At the LDA level, neutral Va_Ir in HfIrRhSn (I-4m2) (32-atom supercell, elemental reference states) (remark: doubtful: it includes the strain energy of another functional's geometry) shows an energy of formation of 1.57 eV.

At the r2SCAN+SOC level, Nb_Ta (site 4 of 4) in a sheet of Ta4WSe10 (sublattice concentration 1/8) shows a density of states within about 0.4 eV of the Fermi energy of 0.419 states/eV per atom.

At the HSE06 level, the (100) surface of Fe7Co (I4/mmm) (5.9 Å film) shows a WF of 4.68 eV.

At the HISS level, Sr2GdO4 (Pbam) shows a net magnetic moment μ of 0.86 μB/atom.

According to HSE06, Ni_Pd (next to 4 In, 6 Pd and 4 Zn) in Pd3ZnIn2 (P4/mmm) (sublattice concentration 1/12) (remark: doubtful: it includes the strain energy of another functional's geometry) has a ΔE_sub of 1.15 eV.

According to GGA-PBEsol, Pt_Pd in V7Pd (I4/mmm) (sublattice concentration 1/4) has a ΔE_sub of -1.21 eV.

At the HSE06 level, Cs2MnBr6 (Fm-3m) shows a theoretical largest energy gap near the Fermi level of 1.698 eV, a theoretical gap between the highest occupied and lowest unoccupied levels of 1.223 eV and a largest single-site spin moment (m_max) of 3.600 μ_B.

At the rev-vdW-DF2 level, Hg substituting for In in La3Rh2In3 (P31m) (1 in 9) shows a density of states within about 0.4 eV of the Fermi energy of 0.715 states/eV per atom.

At the GGA-PBEsol level, neutral Va_Ti in Ti2NbZn (P4/mmm) (32-atom supercell, elemental reference states) shows an energy of formation of 2.41 eV.

According to HSE06, Ba2SrPbO5 (P-42m) has a mean atomic volume of 20.2 Å3/atom.

According to GGA-PBEsol, Ru2RhAl3 (P4/mmm) has a mean atomic volume of 13.2 Å3/atom.

At the GGA-PBEsol level, neutral Va_Ge (next to 2 Ge and 2 Si) in Ge3Si8C (Cm) (supercell size: 36 atoms) shows a density of states within about 0.4 eV of the Fermi energy of 0.143 states/eV per atom.